First-principles data

According to r2SCAN+rVV10, a shorted MIM capacitor with a wurtzite AlN(0001) dielectric and Mo(110) electrodes (8 cation planes thick, bcc Mo strained to fit the film, abrupt single-domain model, polarized from bottom to top, with one N moved from the film's outermost layer into the electrode at the top interface, one per 42 Å², neutral cell) (remark: not checked against measurements) has a distance from the removed atom's site to the nearest nitrogen after ionic relaxation of 2.97 Å, a distance from the removed atom's site to the nearest molybdenum after ionic relaxation of 2.65 Å, a distance from the removed atom's site to the nearest aluminum after ionic relaxation of 1.98 Å and a distance from the moved N to the nearest Mo (after relaxation) of 2.00 Å.